As₄N₃F₃ (space group C2/m) by SevenNet-0 (machine-learned potential) (remark: without LO-TO splitting) -> ω_max(Γ) 683 cm^-1